First-principles data

Compound & Symmetry & Case & Theory & Remark & Result \\
\hline
Ag3InF6 & P21/c & - & DD-RSH-CAM with spin-orbit coupling & - & calculated smallest vertical gap relative to the band gap Eg, both from DD-RSH-CAM 0.00 eV \\
Nd8SiO4(AsO4)7 & No. 23 & - & r2SCAN meta-GGA & 4f moments left out; the magnetic order is undecided & site magnetic moment (max.) 0.18 Bohr magnetons; spontaneous magnetization 0.02 T; energy of the lowest non-ferromagnetic order relative to the ferromagnetic state 0.0 meV per magnetic atom \\
KAg23Ni7InF48 & No. 2 & - & r²SCAN+U & - & volume 13.7 A^3/atom \\
CdPtW3Se12 (cadmium platinum tungsten selenide) & No. 149 & - & HSE06+D3 & - & magnetic moment per atom 0.00 μB/atom \\
W3Mo & Fm-3m & - & r2SCAN meta-GGA & - & B0 309 GPa \\
monoclinic sodium cobalt silicate & - & - & r²SCAN+U & - & heat of formation -2.29 eV atom⁻¹ \\
NH4Mo3S6·NH3 & P-1 & (001) surface & r²SCAN+rVV10 & - & surface energy γ 0.27 J/m2 \\
LiZn2InS4 & I-4 & - & HSE06 hybrid DFT & - & calculated E_gap 3.10 eV \\